{"compound": "interstitial O at the asymmetric 104° grain boundary (2 -3 5)/(-1 0 -1) in MnP-type NiSi", "system": "site ranked 3 of 156 from the most stable by a learned potential, 0.79 solute atoms per nm²", "method": "r²SCAN", "remark": "the solute changed the boundary's structure; may depend on the cell's size", "shortest O-Si distance [Å]": 1.70, "Bader charge of the O solute [e]": -1.77, "Voronoi volume of the O solute [Å³]": 12.5}